2H-silicon carbide (No. 186) (started as wurtzite) was studied in GFN1-xTB (tight binding), where its total-energy difference E − E_Pmma equals -538.8 meV/atom.
Within SevenNet-l3i5 (machine-learned potential), KLaZr2O6 (Imm2) is found to have a total-energy difference E − E_Pmma of 23.83 meV/atom.
Within GFN1-xTB (tight binding), ordered Si0.5Sn0.5 (No. 225) is found to have a total-energy difference E − E_Pmma of 299.3 meV/atom.